| compound | case | functional | remark | result |
|---|---|---|---|---|
| near-interface V_Si decorated with H at the Si4O5N2–Si(001) interface | 3.4 angstroms inside the silicon from interface 1 | r2SCAN | one site in one model; this method missed its lab check | Si-H bond length (charge state 0) 1.490 Å; harmonic Si-H stretch wavenumber (charge state 0) 2135 cm-1; anharmonic Si-H stretch wavenumber (charge state 0) 2037 cm-1; harmonic Si-D stretch wavenumber (charge state 0) 1536 cm-1; anharmonic Si-D stretch wavenumber (charge state 0) 1486 cm-1 |
| S substituting for Si, plus added H, near the SiO2/Si(001) interface in structural model 3 | 3.7 angstroms inside the silicon from interface 1 | r2SCAN | one site in one model; this method missed its lab check | Si-H bond length (charge state +1) 1.474 Å; harmonic Si-H stretch wavenumber (charge state +1) 2260 cm-1; anharmonic Si-H stretch wavenumber (charge state +1) 2189 cm-1; harmonic Si-D stretch wavenumber (charge state +1) 1626 cm-1; anharmonic Si-D stretch wavenumber (charge state +1) 1589 cm-1 |